Relaxed structures from a DFT study of the reaction SbH3(g) → SbH2* + H* (dissociative adsorption; SbH2 goes to the Al atom and H to the As atom) at two bonded surface atoms (bare Al and bare As) on clean AlAs(110)

They can include metastable forms, forms that only their symmetry keeps from distorting, and reference structures, such as a clean host or a free molecule. Many lattices were held, and may come from another functional. Learned potentials proposed many of the starting structures, and made any amorphous part.

A slab (30 Al, 30 As, 15 H and 1 Sb atoms), relaxed in r2SCAN+rVV10 with the first 24 atoms held:
76
Lattice="12.0183 0 0 0 11.331 0 0 0 25" pbc="T T F"
H 0 0.912 6
H 4.006 0.912 6
H 8.012 0.912 6
H 2.003 3.366 6.041
H 6.009 3.366 6.041
H 10.015 3.366 6.041
H 0 6.578 6
H 4.006 6.578 6
H 8.012 6.578 6
H 2.003 9.031 6.041
H 6.009 9.031 6.041
H 10.015 9.031 6.041
Al 0 0 7.29
Al 4.006 0 7.29
Al 8.012 0 7.29
As 2.003 4.249 7.29
As 6.009 4.249 7.29
As 10.015 4.249 7.29
Al 0 5.665 7.29
Al 4.006 5.665 7.29
Al 8.012 5.665 7.29
As 2.003 9.915 7.29
As 6.009 9.915 7.29
As 10.015 9.915 7.29
As -0.001 1.346 9.316
As 4.006 1.349 9.314
As 8.013 1.347 9.314
Al 2.001 2.762 9.268
Al 6.01 2.762 9.266
Al 10.016 2.762 9.268
As 0.001 7.012 9.316
As 4.007 7.009 9.314
As 8.012 7.012 9.317
Al 2.005 8.425 9.265
Al 6.008 8.424 9.264
Al 10.016 8.425 9.266
As 2.001 4.157 11.297
As 6.009 4.157 11.294
As 10.014 4.157 11.299
Al 0 5.587 11.29
Al 4.004 5.581 11.285
Al 8.011 5.586 11.292
As 2.003 9.822 11.295
As 6.009 9.828 11.288
As 10.017 9.82 11.296
Al 0.001 11.253 11.291
Al 4.003 11.255 11.286
Al 8.017 11.251 11.285
As 0.008 1.366 13.291
As 4.002 1.37 13.284
As 8.012 1.36 13.284
As 0.001 7.026 13.294
As 4.006 7.017 13.269
As 8.007 7.025 13.298
Al 5.998 8.445 13.349
Al 2.006 2.804 13.384
Al 6.009 2.785 13.366
Al 10.019 2.781 13.372
Al 2.01 8.444 13.366
Al 10.014 8.443 13.369
Al 0.011 5.177 14.849
Al 8.015 5.166 14.842
Al -0.001 10.844 14.834
Al 8.021 10.845 14.835
Al 3.99 10.854 14.829
Al 4.014 5.291 14.979
As 2.011 4.021 15.516
As 6.015 3.997 15.49
As 10.023 4.007 15.504
As 2.001 9.673 15.504
As 5.999 9.69 15.481
As 10.017 9.672 15.505
H 4.074 6.627 16.344
Sb 5.075 6.83 17.795
H 3.92 7.986 18.336
H 4.179 5.556 18.539

A slab (30 Al, 30 As, 15 H and 1 Sb atoms), relaxed in r2SCAN+rVV10 with the first 24 atoms held:
76
Lattice="12.0183 0 0 0 11.331 0 0 0 25" pbc="T T F"
H 0 0.912 6
H 4.006 0.912 6
H 8.012 0.912 6
H 2.003 3.366 6.041
H 6.009 3.366 6.041
H 10.015 3.366 6.041
H 0 6.578 6
H 4.006 6.578 6
H 8.012 6.578 6
H 2.003 9.031 6.041
H 6.009 9.031 6.041
H 10.015 9.031 6.041
Al 0 0 7.29
Al 4.006 0 7.29
Al 8.012 0 7.29
As 2.003 4.249 7.29
As 6.009 4.249 7.29
As 10.015 4.249 7.29
Al 0 5.665 7.29
Al 4.006 5.665 7.29
Al 8.012 5.665 7.29
As 2.003 9.915 7.29
As 6.009 9.915 7.29
As 10.015 9.915 7.29
As 0.001 1.344 9.317
As 4.007 1.346 9.316
As 8.014 1.352 9.312
Al 2.005 2.759 9.257
Al 6.009 2.763 9.267
Al 10.017 2.762 9.266
As -0.001 7.015 9.316
As 4.005 7.002 9.327
As 8.01 7.009 9.316
Al 2.009 8.423 9.266
Al 6.004 8.421 9.261
Al 10.009 8.423 9.262
As 2.005 4.166 11.275
As 6.013 4.163 11.291
As 10.015 4.16 11.297
Al 4.018 5.59 11.32
Al 8.011 5.592 11.297
Al 12.016 5.589 11.288
As 2.004 9.814 11.299
As 6.014 9.827 11.28
As 10 9.816 11.291
Al 4.009 11.247 11.285
Al 12.009 11.227 11.275
Al 8.008 11.262 11.286
As 11.988 1.333 13.277
As 4.016 1.363 13.284
As 7.985 1.374 13.285
Al 1.979 2.717 13.274
As 0.006 7.041 13.29
As 4.037 7.013 13.313
As 8.009 7.017 13.309
Al 5.992 2.834 13.382
Al 9.996 2.773 13.359
Al 2.046 8.448 13.383
Al 10.006 8.449 13.368
Al 6.01 8.466 13.356
H 2.537 5.181 14.355
Al 11.874 5.197 14.831
Al 4.018 10.846 14.835
Al 12.012 10.821 14.83
Al 8.014 10.853 14.829
Al 7.968 5.159 14.865
As 1.972 4.1 15.335
Al 4.221 5.678 15.399
As 5.989 4 15.529
As 9.961 3.964 15.52
As 2.01 9.693 15.507
As 6.021 9.681 15.499
As 10.008 9.671 15.504
H 2.042 6.714 17.485
Sb 3.729 6.987 17.68
H 3.893 5.459 18.47

A slab (30 Al, 30 As, 15 H and 1 Sb atoms), relaxed in r2SCAN+rVV10 with the first 24 atoms held:
76
Lattice="12.0183 0 0 0 11.331 0 0 0 25" pbc="T T F"
H 0 0.912 6
H 4.006 0.912 6
H 8.012 0.912 6
H 2.003 3.366 6.041
H 6.009 3.366 6.041
H 10.015 3.366 6.041
H 0 6.578 6
H 4.006 6.578 6
H 8.012 6.578 6
H 2.003 9.031 6.041
H 6.009 9.031 6.041
H 10.015 9.031 6.041
Al 0 0 7.29
Al 4.006 0 7.29
Al 8.012 0 7.29
As 2.003 4.249 7.29
As 6.009 4.249 7.29
As 10.015 4.249 7.29
Al 0 5.665 7.29
Al 4.006 5.665 7.29
Al 8.012 5.665 7.29
As 2.003 9.915 7.29
As 6.009 9.915 7.29
As 10.015 9.915 7.29
As 0 1.348 9.314
As 4.005 1.347 9.314
As 8.012 1.35 9.313
Al 2.003 2.761 9.266
Al 6.008 2.762 9.266
Al 10.016 2.763 9.269
As 0 7.011 9.316
As 4.006 7.012 9.317
As 8.012 7.007 9.316
Al 2.002 8.425 9.266
Al 6.012 8.423 9.263
Al 10.013 8.423 9.264
As 2.005 4.154 11.299
As 6.007 4.156 11.295
As 10.017 4.157 11.299
Al 0.001 5.585 11.29
Al 4.007 5.586 11.29
Al 8.012 5.58 11.29
As 2 9.822 11.296
As 6.008 9.829 11.286
As 10.014 9.825 11.29
Al 4.002 11.251 11.284
Al 8.013 11.257 11.286
Al 12.016 11.254 11.287
As 4.011 1.353 13.288
As 8.016 1.374 13.285
As 12.011 1.366 13.289
As 4.009 7.024 13.296
As 8.011 7.016 13.269
As 12.017 7.026 13.292
Al 6.021 8.441 13.344
Al 2.004 2.776 13.371
Al 6.009 2.789 13.372
Al 10.013 2.808 13.389
Al 2.004 8.443 13.367
Al 10.005 8.44 13.354
Al 4 5.161 14.837
Al 12.007 5.173 14.844
Al 0.01 10.845 14.83
Al 4 10.836 14.836
Al 8.025 10.854 14.823
Al 7.995 5.345 15.033
As 1.995 4.005 15.502
As 5.999 4.001 15.492
As 10.003 4.031 15.514
As 2.003 9.667 15.508
As 6.023 9.679 15.481
As 10.022 9.677 15.489
Sb 7.642 6.798 17.431
H 6.034 6.927 17.958
H 8.22 8.27 18.047
H 8.18 5.823 18.726

A slab (30 Al, 30 As, 15 H and 1 Sb atoms), relaxed in r2SCAN+rVV10 with the first 24 atoms held:
76
Lattice="12.0183 0 0 0 11.331 0 0 0 25" pbc="T T F"
H 0 0.912 6
H 4.006 0.912 6
H 8.012 0.912 6
H 2.003 3.366 6.041
H 6.009 3.366 6.041
H 10.015 3.366 6.041
H 0 6.578 6
H 4.006 6.578 6
H 8.012 6.578 6
H 2.003 9.031 6.041
H 6.009 9.031 6.041
H 10.015 9.031 6.041
Al 0 0 7.29
Al 4.006 0 7.29
Al 8.012 0 7.29
As 2.003 4.249 7.29
As 6.009 4.249 7.29
As 10.015 4.249 7.29
Al 0 5.665 7.29
Al 4.006 5.665 7.29
Al 8.012 5.665 7.29
As 2.003 9.915 7.29
As 6.009 9.915 7.29
As 10.015 9.915 7.29
As -0.001 1.347 9.316
As 4.007 1.349 9.313
As 8.013 1.346 9.315
Al 2.001 2.76 9.265
Al 6.011 2.761 9.265
Al 10.015 2.763 9.268
As 0 7.012 9.316
As 4.005 7.011 9.313
As 8.011 7.012 9.317
Al 2.003 8.425 9.265
Al 6.007 8.424 9.264
Al 10.015 8.425 9.265
As 1.999 4.155 11.294
As 6.008 4.155 11.293
As 10.014 4.157 11.299
Al -0.001 5.587 11.29
Al 4.003 5.581 11.282
Al 8.01 5.585 11.291
As 2.002 9.823 11.294
As 6.008 9.826 11.29
As 10.015 9.82 11.297
Al 8.014 11.25 11.286
Al -0.001 11.252 11.287
Al 4.003 11.254 11.284
As 0.004 1.364 13.289
As 3.996 1.368 13.283
As 8.006 1.359 13.285
As 0 7.027 13.293
As 4.001 7.016 13.268
As 8.005 7.026 13.296
Al 2.002 2.802 13.381
Al 6.001 2.784 13.367
Al 10.014 2.779 13.373
Al 2.008 8.444 13.364
Al 5.993 8.441 13.353
Al 10.012 8.443 13.371
Al 0.006 5.176 14.846
Al 8.008 5.166 14.839
Al 8.014 10.843 14.832
Al 12.013 10.844 14.833
Al 3.985 10.852 14.827
Al 4.005 5.289 14.975
As 2.005 4.017 15.512
As 6.008 3.998 15.489
As 10.017 4.01 15.501
As 1.996 9.672 15.503
As 5.993 9.687 15.483
As 10.011 9.674 15.506
H 4.055 6.628 16.337
Sb 5.043 6.827 17.797
H 3.853 7.943 18.351
H 4.163 5.519 18.502

A slab (30 Al, 30 As, 15 H and 1 Sb atoms), relaxed in r2SCAN+rVV10 with the first 24 atoms held:
76
Lattice="12.0183 0 0 0 11.331 0 0 0 25" pbc="T T F"
H 0 0.912 6
H 4.006 0.912 6
H 8.012 0.912 6
H 2.003 3.366 6.041
H 6.009 3.366 6.041
H 10.015 3.366 6.041
H 0 6.578 6
H 4.006 6.578 6
H 8.012 6.578 6
H 2.003 9.031 6.041
H 6.009 9.031 6.041
H 10.015 9.031 6.041
Al 0 0 7.29
Al 4.006 0 7.29
Al 8.012 0 7.29
As 2.003 4.249 7.29
As 6.009 4.249 7.29
As 10.015 4.249 7.29
Al 0 5.665 7.29
Al 4.006 5.665 7.29
Al 8.012 5.665 7.29
As 2.003 9.915 7.29
As 6.009 9.915 7.29
As 10.015 9.915 7.29
As 0 1.348 9.314
As 4.008 1.349 9.314
As 8.013 1.346 9.315
Al 2.003 2.76 9.265
Al 6.011 2.762 9.267
Al 10.016 2.763 9.267
As 0.002 7.013 9.316
As 4.007 7.011 9.315
As 8.011 7.012 9.315
Al 2.005 8.426 9.265
Al 6.008 8.425 9.265
Al 10.015 8.425 9.265
As 2.003 4.155 11.295
As 6.009 4.157 11.297
As 10.016 4.158 11.296
Al 0.002 5.586 11.288
Al 4.005 5.582 11.285
Al 8.011 5.586 11.288
As 2.005 9.826 11.293
As 6.009 9.824 11.293
As 10.015 9.82 11.296
Al -0.001 11.25 11.283
Al 4.008 11.256 11.287
Al 8.013 11.251 11.286
As 0.003 1.362 13.283
As 4.006 1.367 13.29
As 8.01 1.363 13.284
As 0.003 7.028 13.29
As 4.003 7.024 13.272
As 8.009 7.028 13.291
Al 2.003 2.789 13.373
Al 6.008 2.79 13.375
Al 10.015 2.78 13.368
Al 2.008 8.45 13.364
Al 6 8.447 13.365
Al 10.016 8.445 13.37
Al 0.002 5.172 14.835
Al 8.01 5.173 14.836
Al 4.006 10.846 14.834
Al 8.015 10.844 14.829
Al 12.016 10.845 14.83
Al 4.003 5.279 14.959
As 1.999 4.007 15.499
As 6.01 4.011 15.498
As 10.015 4.01 15.498
As 2.002 9.679 15.499
As 6.01 9.679 15.498
As 10.015 9.677 15.503
H 4.003 6.641 16.297
Sb 4.01 6.306 18.043
H 2.804 7.526 18.167
H 5.254 7.488 18.154

A slab (30 Al, 30 As, 15 H and 1 Sb atoms), relaxed in r2SCAN+rVV10 with the first 24 atoms held:
76
Lattice="12.0183 0 0 0 11.331 0 0 0 25" pbc="T T F"
H 0 0.912 6
H 4.006 0.912 6
H 8.012 0.912 6
H 2.003 3.366 6.041
H 6.009 3.366 6.041
H 10.015 3.366 6.041
H 0 6.578 6
H 4.006 6.578 6
H 8.012 6.578 6
H 2.003 9.031 6.041
H 6.009 9.031 6.041
H 10.015 9.031 6.041
Al 0 0 7.29
Al 4.006 0 7.29
Al 8.012 0 7.29
As 2.003 4.249 7.29
As 6.009 4.249 7.29
As 10.015 4.249 7.29
Al 0 5.665 7.29
Al 4.006 5.665 7.29
Al 8.012 5.665 7.29
As 2.003 9.915 7.29
As 6.009 9.915 7.29
As 10.015 9.915 7.29
Al 2.004 2.749 9.242
As 4.011 1.342 9.322
As 8.008 1.344 9.317
As 12.016 1.341 9.313
Al 6.01 2.766 9.271
Al 10.012 2.758 9.265
As 4.011 7.005 9.326
As 8.008 7.008 9.321
As 12.017 7.024 9.307
Al 2.014 8.424 9.268
Al 6.006 8.425 9.266
Al 10.006 8.424 9.263
As 2.007 4.198 11.226
As 6.014 4.163 11.3
As 10.011 4.166 11.294
Al 4.027 5.601 11.324
Al 8.01 5.601 11.311
Al 12.005 5.6 11.275
As 2.008 9.805 11.308
As 6.009 9.801 11.308
As 9.998 9.814 11.294
Al 4.012 11.235 11.291
Al 8.001 11.249 11.291
Al 12.013 11.216 11.264
As 12.009 1.349 13.227
Al 2 2.735 13.179
As 4.017 1.357 13.292
As 7.993 1.369 13.281
Al 10.008 2.768 13.345
As 8.015 7.019 13.337
As 12.015 7.062 13.272
Al 5.999 2.821 13.388
As 3.998 6.948 13.357
Al 2.051 8.441 13.398
Al 5.977 8.419 13.388
Al 10.006 8.484 13.396
Al 11.842 5.227 14.794
Al 4.023 10.83 14.844
Al 8.021 10.86 14.841
Al 7.956 5.148 14.883
Al 0.05 10.958 14.926
As 1.984 4.183 15.183
Al 4.162 5.563 15.414
As 6.003 3.956 15.541
As 9.971 3.96 15.518
As 2.018 9.682 15.517
As 6.027 9.677 15.507
As 10.048 9.739 15.518
H 3.955 6.432 16.722
Sb 1.316 2.203 16.798
H 2.95 1.813 17.169
H 1.135 3.172 18.202

A slab (30 Al, 30 As, 15 H and 1 Sb atoms), relaxed in r2SCAN+rVV10 with the first 24 atoms held:
76
Lattice="12.0183 0 0 0 11.331 0 0 0 25" pbc="T T F"
H 0 0.912 6
H 4.006 0.912 6
H 8.012 0.912 6
H 2.003 3.366 6.041
H 6.009 3.366 6.041
H 10.015 3.366 6.041
H 0 6.578 6
H 4.006 6.578 6
H 8.012 6.578 6
H 2.003 9.031 6.041
H 6.009 9.031 6.041
H 10.015 9.031 6.041
Al 0 0 7.29
Al 4.006 0 7.29
Al 8.012 0 7.29
As 2.003 4.249 7.29
As 6.009 4.249 7.29
As 10.015 4.249 7.29
Al 0 5.665 7.29
Al 4.006 5.665 7.29
Al 8.012 5.665 7.29
As 2.003 9.915 7.29
As 6.009 9.915 7.29
As 10.015 9.915 7.29
Al 2.005 2.752 9.246
As 4.011 1.343 9.321
As 8.009 1.345 9.317
As 12.016 1.344 9.311
Al 6.011 2.767 9.271
Al 10.011 2.759 9.266
As 4.011 7.003 9.325
As 8.009 7.007 9.322
As 12.016 7.022 9.309
Al 2.014 8.423 9.267
Al 6.007 8.425 9.267
Al 10.006 8.424 9.263
As 2.007 4.193 11.24
As 6.015 4.164 11.301
As 10.008 4.166 11.295
Al 4.027 5.598 11.322
Al 8.009 5.604 11.315
Al 12.004 5.596 11.276
As 2.009 9.805 11.305
As 6.014 9.804 11.307
As 9.999 9.814 11.294
Al 4.013 11.233 11.287
Al 12.014 11.215 11.257
Al 8.004 11.253 11.292
As 12.009 1.349 13.219
Al 2.009 2.711 13.189
As 4.028 1.346 13.288
As 7.998 1.372 13.284
Al 10.012 2.771 13.347
As 4.006 6.962 13.343
As 8.015 7.022 13.344
As 12.013 7.058 13.271
Al 6.002 2.82 13.387
Al 2.05 8.438 13.395
Al 5.982 8.432 13.392
Al 10.007 8.486 13.397
Al 11.844 5.237 14.811
Al 8.02 10.862 14.845
Al 7.962 5.148 14.889
Al 4.01 10.843 14.866
Al 0.059 10.952 14.908
As 1.998 4.195 15.168
Al 4.164 5.581 15.391
As 5.999 3.965 15.537
As 9.979 3.957 15.527
As 2.012 9.665 15.513
As 6.023 9.686 15.516
As 10.053 9.746 15.516
H 0.624 1.375 16.17
H 3.009 1.573 16.64
H 3.957 6.436 16.71
Sb 1.616 2.478 17.129

A slab (30 Al, 30 As, 15 H and 1 Sb atoms), relaxed in r2SCAN+rVV10 with the first 24 atoms held:
76
Lattice="12.0183 0 0 0 11.331 0 0 0 25" pbc="T T F"
H 0 0.912 6
H 4.006 0.912 6
H 8.012 0.912 6
H 2.003 3.366 6.041
H 6.009 3.366 6.041
H 10.015 3.366 6.041
H 0 6.578 6
H 4.006 6.578 6
H 8.012 6.578 6
H 2.003 9.031 6.041
H 6.009 9.031 6.041
H 10.015 9.031 6.041
Al 0 0 7.29
Al 4.006 0 7.29
Al 8.012 0 7.29
As 2.003 4.249 7.29
As 6.009 4.249 7.29
As 10.015 4.249 7.29
Al 0 5.665 7.29
Al 4.006 5.665 7.29
Al 8.012 5.665 7.29
As 2.003 9.915 7.29
As 6.009 9.915 7.29
As 10.015 9.915 7.29
As 4.008 1.344 9.318
As 8.009 1.35 9.313
As 12.017 1.343 9.318
Al 2.004 2.754 9.251
Al 6.008 2.765 9.268
Al 10.013 2.76 9.266
As 0.001 7.019 9.311
As 4.008 7.002 9.327
As 8.011 7.007 9.318
Al 2.012 8.424 9.267
Al 6.007 8.422 9.263
Al 10.009 8.423 9.261
As 2.004 4.176 11.257
As 6.008 4.159 11.295
As 10.011 4.16 11.298
Al 4.019 5.596 11.325
Al 8.005 5.591 11.301
Al 12.008 5.588 11.277
As 2.008 9.815 11.302
As 6.018 9.813 11.292
As 10.001 9.821 11.286
Al 4.017 11.239 11.286
Al 12.014 11.23 11.279
Al 8.006 11.26 11.288
Al 2.012 2.704 13.224
As 12.006 1.341 13.282
As 4.037 1.353 13.29
As 7.999 1.377 13.285
As 4.011 6.98 13.337
As 8.003 7.011 13.315
As 12.015 7.057 13.263
Al 6.007 2.837 13.396
Al 10.011 2.779 13.363
Al 2.048 8.442 13.383
Al 5.986 8.438 13.368
Al 9.992 8.454 13.361
Al 11.85 5.253 14.828
Al 0 10.818 14.826
Al 4.018 10.83 14.837
Al 8.011 10.853 14.824
Al 7.972 5.155 14.88
As 2.033 4.263 15.137
Al 4.162 5.618 15.401
As 6.004 3.996 15.538
As 9.982 3.972 15.532
As 2.008 9.681 15.511
As 6.023 9.676 15.5
As 10.009 9.674 15.496
H 1.856 3.339 16.318
H 2.143 6.753 17.593
Sb 3.852 6.926 17.721
H 3.954 5.379 18.484
